1. InGaZnO₄ with an amorphous structure, Zn atom (bonded to 5 O; 3.60 Å from the defect) at an O vacancy with one H 3.4 Å away (charge -1; as H on metal; the missing O was bonded to 3 In and 1 Ga; the metals nearest to the vacant site are Ga at 1.5 Å, Zn at 1.9 Å, Ga at 2.2 Å, Zn at 3.2 Å and Ga at 3.3 Å): HSE06 on r2SCAN geometries (remark: such values missed their lab check; a learned potential made the glass; metals trap two of the electrons, and in HSE06 such forms are almost never as stable as charge +1) zinc-67 quadrupolar coupling C_Q 17.8 MHz
2. α-cristobalite SiO2(101) with 4.9 single silanols per nm², band of the Si-O stretch of O bonded to B and Si (mixed with the B-O stretch of OH bonded to B and Hf; one mode per cell) at the reacting site after the step B-O-H* + HfCl4 → B-O-HfCl3* + HCl (earlier: BCl3 binds at O-H and loses Cl as HCl, then H2O replaces the grafted group's Cl with OH, releasing HCl (twice)), 1.6 nm² cell: DFT (PBEsol) (remark: not checked against measurements; the product may have lower forms) infrared band strength per cell for out-of-plane polarisation 1.3 km/mol
3. elemental silicon (Si), In substitutional adjacent to a Se substitutional, net spin 0 μB at charge +1 and 1 μB at charge 0: r2SCAN meta-GGA (remark: such energies were too low in their lab check) vertical emission energy for recombination of a conduction band electron with the defect in charge state +1 0.12 eV, vertical absorption energy for exciting an electron from the defect at charge 0 to the conduction band 0.21 eV, vertical emission energy for radiative hole capture at charge state 0 0.57 eV, vertical optical transition energy for hole ionization at q = +1 0.65 eV
4. Al(CH₃)₂Cl(a) → Al(CH₃)Cl(a) + CH₃(a) on Al-terminated RuAl(100) with 1.9 adsorbed PF₃ per nm², 1.07 nm² cell: harmonic transition-state theory on rev-vdW-DF2 (remark: this method missed its lab check on clean surfaces' barriers; an adsorbed state may be short-lived; the surface itself rearranges; may be too fast, as any rise to the separated fragments isn't counted) 200 °C forward rate constant, log10(k/s⁻¹) 6.0, 300 °C forward rate constant, log10(k/s⁻¹) 7.4, 400 °C forward rate constant, log10(k/s⁻¹) 8.3
5. α-Al₂O₃(0001) hydroxylated to 5.1 terminal OH/nm² and 5.1 bridging OH/nm², reaction O-H* + MgCp2 → O-Mg(C5H5)* + CpH (first ligand exchange), 1.37 nm² cell: HSE06-D3(BJ)//r2SCAN+rVV10 calculated initial band gap Eg of the thin slab with its surface states 6.73 eV, highest occupied level of the slab relative to the vacuum level before the reaction -8.36 eV, energy of the slab's lowest unoccupied state relative to the vacuum level before reaction -1.63 eV
6. TaCl₅(ads) → TaCl₄(ads) + Cl(ads) on TaSi₂(101̄2) (Si termination, Si precoverage 11.8 nm⁻²), 1.53 nm² cell: harmonic transition-state theory on rev-vdW-DF2 (remark: this method missed its lab check on clean surfaces' barriers; a ligand has nearly left the adsorbed molecule; may be too fast, as any rise to the separated fragments isn't counted) 200 °C forward rate constant, log10(k/s⁻¹) 12.0, 300 °C forward rate constant, log10(k/s⁻¹) 12.1, 400 °C forward rate constant, log10(k/s⁻¹) 12.2
7. aqueous oxidation of the Si-Sb bond of SiF3-SbH2 (a cluster model of antimony-doped silicon) by H2O2, 3 further explicit waters, etchant at 1 mol/L, multistep oxidation: LC-ωPBE-D3(BJ)/SMD//B3LYP-D4 (remark: this method missed its lab check) G(reactant complex) − G(separated reactants) at 25 °C 31.0 kJ/mol, Gibbs free energy of the first transition state (Si-O bond formation and H transfer) relative to the separated reactants at 25 °C 35.1 kJ/mol, ΔG of the adduct intermediate with respect to the separate reactants at 25 °C 33.2 kJ/mol, TS2 free energy at 25 °C referenced to infinitely separated reactants (Sb-O bond making, Si-Sb and O-O bond breaking, H transfer) 75.6 kJ/mol, ΔG(separated reactants → product complex) at 25 °C -418.1 kJ/mol
8. gaseous Co(Si(OH)3)Cp: PW6B95-D3(BJ)//ωB97X-D3(BJ) (remark: a ground state's spin is unsure) ΔE(doublet − quartet) 22.9 kJ/mol
9. ZB AlN containing 16.7% boron and 16.7% gadolinium (cation basis), stress-free, one quasi-random Al32B8Gd8N48 cell: r2SCAN+rVV10 effective coordination of Al atoms 3.9, d_mean(Al), bond length 1.901 Å, effective coordination of Gd atoms 4.2, d_mean(Gd), bond length 2.275 Å, effective coordination of B atoms 3.2, d_mean(B), bond length 1.539 Å
10. zinc-blende SiGe, Pt atom occupying a Si lattice site, an ordered alloy, charge -2, atom: Si with 4 Ge at 2.34 to 2.40 Å, 4.0 Å from the defect: HSE06 ΔSCF on r2SCAN geometries (remark: such values missed their lab check; metastable, as the same atoms form a lower defect; the ground state's spin is unsure; one k-point can split like atoms by about 0.3 eV; the frozen core may make Si's shifts 10 to 20% too large) ΔEB(Si 2p) relative to the perfect crystal -0.70 eV
11. oxidation of the Ge-Ge bond of cluster-model germanium, GeH(GeH₃)(OH)-GeH₃, by peracetic acid (PAA) with added HF in water, 3 further explicit waters, etchant at 1 mol/L, its parts already together, multistep oxidation: r2SCAN-D4/SMD//B3LYP-D4 (remark: this method missed its lab check; B3LYP-D4 and ωB97M-V disagree, so the saddle may be misplaced; ωB97M-V's barriers for Ge and SiGe are far above those from measured etch rates) Gibbs energy of activation at 25 °C taken as the largest increase from the reactants or any preceding minimum 59.0 kJ/mol, log10 of the per-bond transition state theory rate in s⁻¹ at 25 °C with 1 M preformed etchant complex 2.5
12. solid C18H45B3N6 (SMILES CC(C)N(B1NB(N(C(C)C)C(C)C)NB(N(C(C)C)C(C)C)N1)C(C)C), molecular crystal, space group Cc, 2 formula units per primitive cell: PBE0-D4//rev-vdW-DF2 (remark: the same calculation in rev-vdW-DF2 missed its lab check on differences between like compounds) static sublimation energy without vibrational contributions 113.5 kJ/mol, ΔH_subl at T = 298 K 111.2 kJ/mol, D4 dispersion contribution to the static sublimation energy 135.4 kJ/mol
13. H_O in a-InGeO (In:Ge = 5:1), charge +1, with H bonded to In at 1.90 Å, In at 2.20 Å, and 2.60 Å from the nearest O: r2SCAN meta-GGA (remark: a learned potential made the glass; this method's wavenumbers just missed their lab check) highest hydrogen mode frequency, harmonic 1273 1/cm, net atomic charge of H from Bader analysis -0.48 e
14. BZO (BaZrO₃) (Pm3̄m, #221), cubic perovskite structure, in tension along [100], other stresses relaxed: DFT (PBEsol) (remark: the same calculation in r2SCAN missed its lab check; in r2SCAN an instability sets in before the peak) theoretical tensile strength, taken at the first true-stress peak 21.9 GPa
15. gallium(III) nitride (GaN), As atom occupying a N lattice site adjacent to a N vacancy defect, net spin 0 μB at charge +1 and 1 μB at charge 0, in a metastable form at charge +1: DD-r2SCAN (remark: such values missed their lab check) Franck–Condon relaxation energy in charge state +1 after a vertical transition from charge state 0 0.79 eV, SHR in charge state +1, from the geometry of charge state 0 29, effective mode energy in charge state +1, one-dimensional +1/0 configuration coordinate 23 meV, Franck–Condon relaxation energy in charge state 0 after a vertical transition from charge state +1 0.77 eV, SHR in charge state 0, from the geometry of charge state +1 28, effective mode energy in charge state 0, one-dimensional +1/0 configuration coordinate 24 meV
16. reaction N2H4* → 2 NH2* on Ru(0001) precovered with 1.3 dmpd per nm², 1.59 nm² cell, dmpd: 2,4-dimethylpentadienyl: RPBE//rev-vdW-DF2 Ea from the adsorbed reactant 0.26 eV, reverse reaction barrier with respect to separately adsorbed products 1.96 eV
17. an O vacancy with added N near the interface of amorphous La2O3 on amorphous SiO2, 0.5 Å into the amorphous La2O3 from interface 1: HSE06 hybrid DFT (remark: one site in one model) total spin magnetization in charge state 0 1 μ_B, distance from the N atom to its nearest bonded neighbor, Si, in the 0 charge state 1.698 Å, intrinsic atomic orbital charge, N atom, q = 0 -0.74 e, max. Hirshfeld spin per atom (N, q = 0) 0.77 μ_B
18. clean (111) surface of copper, O atom (bonded to C and Al, and to Cu of the surface; one of 2 alike) of intact adsorbed Al(OMe)3, coverage 1.14 per nm²: r2SCAN on r2SCAN+rVV10 geometries ground-state q_Bader(O) -1.33 e, Bader charge of O with the core hole (hole charge included) -0.80 e, adsorbate's uptake of Bader electrons in response to core ionisation (overstates the charge transfer) 0.44, range of initial-state O 1s core-level shifts among like atoms (max − min) 0.06 eV
19. HfO₂/SiO₂/strained-Si₀.₇₅Ge₀.₂₅(001) stack (Si in-plane lattice parameter), Hf atom (bonded to 5 O at 1.96 to 2.18 Å; 0.7 Å into the amorphous SiO2 from the SiO2/HfO2 interface nearest the channel's upper face) in a stack: r2SCAN ΔSCF on HSE06 geometries (remark: atoms' shifts narrowly missed their lab check; one small model of the interface; the alloy is an ordered stand-in; a final state kept from drawing electrons into an empty level; the frozen core made Hf's shifts 21% too large in test molecules; includes this model's interface dipole) core-level shift (CLS) of Hf 4f from its mean binding energy at interior sites of the amorphous HfO₂ 0.66 eV
20. w-ZnS:Ca with Ca at 41.7% of cation sites, stress-free, one quasi-random Zn28Ca20S48 cell: DFT (PBEsol) (remark: not checked against measurements) static k value perpendicular to the c-axis at fixed strain 9.81, low-frequency dielectric constant for E ∥ c, clamped cell 12.07, electronic dielectric constant in the basal plane 5.19, high-frequency relative permittivity ε∞ along c 5.39
21. amorphous GaZnO_x (Ga/Zn = 1/2), O atom (bonded to 1 Ga and 3 Zn; to 1 Ga and 2 Zn without the defect; 3.01 Å from the defect) at interstitial H (charge -1; as a hydroxyl; nearest metals Zn at 2.4 Å, Zn at 2.4 Å, Zn at 2.7 Å, Zn at 2.9 Å and Ga at 3.3 Å): r2SCAN meta-GGA (remark: not checked against measurements; a learned potential made the glass; metals trap two of the electrons, and in HSE06 such forms are almost never as stable as charge +1; includes a lasting rearrangement of the glass; without the cell's charged background, about 0.2 eV higher per unit of positive charge; with the core hole its sign may differ) O 1s BE shift (initial state only) vs. mean O BE of the defect-free film 0.53 eV, initial-state O 1s core-level shift (CLS) from the same atom's binding energy in the pristine structure 0.27 eV
22. interstitial O near the interface of orthorhombic Hf0.5Zr0.5O2(100) on amorphous Al2O3, 4.1 Å into the amorphous Al2O3 from interface 1, bonded to 3 Al at charge 0, bonded to 3 Al at charge -2: r2SCAN meta-GGA (remark: one site in one model; a metastable level in HSE06; its depth differs with its charge; the same calculation in HSE06 missed its lab check) trap level Et(-1/-2) referenced to EV of orthorhombic Hf₀.₅Zr₀.₅O₂ 1.06 eV
23. H₃PO₄-mediated aqueous Si–O bond hydrolysis in the SiF₃-OSi(NH₂)₃ cluster model of SiO_xN_y, 3 further explicit waters, etchant at 1 mol/L, associative path: LC-ωPBE-D3(BJ)/SMD//B3LYP-D4 (remark: this method missed its lab check; another of the molecules may react from a side branch more easily) free energy of activation ΔG_act (25 °C, max. rise from reactants or any prior minimum, even off-path) 39.5 kJ/mol, decadic logarithm of the Eyring–Polanyi rate per bond in s⁻¹ at 25 °C with etchant at 1 mol dm⁻³ 5.9
24. amorphous In-Ga-Zn oxide (In:Ga:Zn = 2:1:3), In atom (bonded to 5 O; to 6 O without the defect; 2.55 Å from the defect) at an O vacancy holding one H (charge +1; as H on metal; the missing O was bonded to 3 In and 1 Zn; nearest metals In at 2.0 Å, Zn at 2.3 Å, In at 2.4 Å, In at 2.5 Å and Zn at 2.8 Å): r2SCAN meta-GGA (remark: not checked against measurements; a learned potential made the glass; without the cell's charged background, about 0.2 eV higher per unit of positive charge; with the core hole its sign may differ) In 1s BE shift (initial state only) vs. mean In BE of the defect-free film 0.70 eV, initial-state In 1s core-level shift (CLS) from the same atom's binding energy in the pristine structure 0.42 eV
25. gaseous TiCl3(hmds), name: (bis(trimethylsilyl)amido)trichlorotitanium: ωB97M-V without VV10//ωB97X-D3(BJ) (remark: not checked against measurements) static isotropic electronic polarizability α_iso 30.5 Å3
26. gas-phase reaction Ru(C2H5)Cp(CO)2 + Si(OH)3(Si(OH)3) → Ru(Si(OH)3)(C2H5)(CO)2 + Si(OH)3(cyclo[CHCHCHCHCH]), second reactant: a molecular model of an oxygen vacancy, which is an Si-Si bond; surface modeled: silica: ωB97X-D3(BJ) Ru–C bond distance (reacting bond, first reactant) 2.25 Å, BO_Mayer(Ru–C) of the reacting bond in reactant 1 1.82, Hirshfeld charge of Ru in the first reactant 0.33 e, Si–Si distance of the second reactant's reacting bond 2.32 Å, MBO(Si–Si) for the reacting bond in the second reactant 0.88, q_Hirshfeld(Si) at the reaction site in reactant 2 0.42 e
27. the reaction Hf(MeCp)2(NH3)* → Hf(MeCp)2(NH2)* + H* on Hf/N-terminated HfN(100): harmonic transition-state theory on optB88-vdW//rev-vdW-DF2 (remark: the same calculation in rev-vdW-DF2 missed its lab check on barriers) 200 °C forward rate constant, log10(k/s⁻¹) 9.2, 300 °C forward rate constant, log10(k/s⁻¹) 9.9, 400 °C forward rate constant, log10(k/s⁻¹) 10.4, log₁₀(k_−1/s⁻¹), reverse step, per site with θ = 1 for each reacting adsorbate, T = 300 °C -9.5
28. amorphous InGaO_x (In/Ga = 2/1), In atom (bonded to 6 O; 3.73 Å from the defect) at an O vacancy (charge +2; the missing O was bonded to 3 In; nearest metals In at 1.8 Å, In at 2.1 Å, In at 2.5 Å, In at 3.3 Å and Ga at 3.3 Å): r2SCAN meta-GGA (remark: such values missed their lab check, which had only other elements; a learned potential made the glass; includes a lasting rearrangement of the glass) ¹¹⁵In NQCC (C_Q) -223 MHz, EFG tensor asymmetry 0.60
29. borosilicate glass (BSG) with 4 B atoms per 15 Si atoms (Si₃₀B₈O₇₂ cell), one CO2 molecule, at one cell's bottleneck, in a ring of 8 Si, 2 B and 10 O atoms, centred 1.78 Å from the nearest atom of the undisturbed glass, closest contact C to O 2.39 Å, at the transition state: r2SCAN+rVV10 (remark: the glass is a bond-switching model) harmonic vibrational frequency of the guest's highest mode with the glass atoms frozen 2410 1/cm, guest harm. vib. freq. (2nd highest, glass fixed) 1350 1/cm, rigid-host harmonic frequency ω of guest mode 3 (in descending order of frequency) 630 1/cm, 4th highest harmonic frequency of the guest (host atoms fixed) 620 1/cm, 5th highest harmonic frequency of the guest (host atoms fixed) 290 1/cm, 6th highest harmonic frequency of the guest (host atoms fixed) 250 1/cm
30. bixbyite In2O3 (Ia-3), Au on In's site, charge +1, spin 1/2, on the In site with 6 O at a mean 2.18 Å, about Ci symmetry, nucleus: In with 6 O at 2.12 to 2.27 Å, 3.35 Å from the atom with the most spin, mean of 2 alike: HSE06 hybrid DFT (remark: this charge is never the stable one; the isotropic part lacks core polarization) A(¹¹⁵In) principal value (smallest in magnitude) -10.5 MHz, A(¹¹⁵In) principal value (second largest in magnitude) -10.8 MHz, largest-magnitude principal value of the ¹¹⁵In hyperfine tensor -10.8 MHz
31. near-interface N interstitial in Si₄O₅N₂/Si(001), 1.5 Å into the Si from interface 2, bonded to 3 Si at charge +1, bonded to 2 Si at charge -1, Fermi level at the VBM of Si, against N2 molecules: r2SCAN meta-GGA (remark: one site in one model; not checked against measurements) E_form(q = -1) 0.42 eV
32. gas-phase dissociative ionization e⁻ + Mg(NH2)(NHtBu) → Mg(NH2)⁺ + NHtBu + 2 e⁻: PBE0-D3(BJ)//ωB97X-D3(BJ) (remark: not checked against measurements) thermodynamic energy threshold E_thr at 0 K 10.32 eV